Computed values

the gas-phase dissociative ionization e⁻ + W(OMe) → W + OCH3⁺ (rearranged) + 2 e⁻; r2SCAN-D4//ωB97X-D3(BJ) (remark: not checked against measurements; includes a large, rough spin-orbit shift; a ground state's spin is unsure); thermochemical onset at 0 K: 10.93 eV
gas-phase electron-impact dissociative ionization IrOF + e⁻ → O⁺ + IrF + 2e⁻; ωB97M-V//ωB97X-D3(BJ) (remark: not checked against measurements; includes a large, rough spin-orbit shift); thermochemical onset at 0 K: 19.29 eV